DFT results

## Al3C2NTi6 [P6_322, No. 182]
r²SCAN+rVV10 results
remark: doubtful: it includes the strain energy of another functional's geometry
E_mix (ref. Ti2AlN and Ti2AlC, both P63/mmc): -12.36 meV/atom